DFT results

| formula | system | functional | emission FWHM at 300 K for hole capture in charge state -2 [eV] |
|---|---|---|---|
| zircon lutetium vanadate | O_i defect | r2SCAN with HSE06 band edges | 0.67 |